DFT results

compound & space group & system & method & result \\
\hline
monoclinic In2GaAlN4 & Pm & - & PET-OMat-S (machine-learned potential) & formation energy -0.38 eV per atom \\
tetragonal Hf3ZrO8 & P-4m2 & (001) plane strained biaxially by +2.4% & MS2 & electron effective mass 0.89 electron masses \\